1. Ruddlesden-Popper-type Sr₅Ti₄O₁₃, (001) film clamped to the lattice of SrMoO3, space group Cmc21: r²SCAN+rVV10 (remark: not checked against measurements) share of O in the valence band edge 0.98, share of Ti in the conduction band edge 0.91, share of O in the conduction band edge 0.06
2. Ruddlesden-Popper-type Ca₂ZrO₄, stress-free, space group Pbca: r²SCAN+rVV10 (remark: not checked against measurements) share of O in the valence band edge 0.94, share of Ca in the valence band edge 0.05, share of Zr in the conduction band edge 0.82, share of Ca in the conduction band edge 0.12, share of O in the conduction band edge 0.05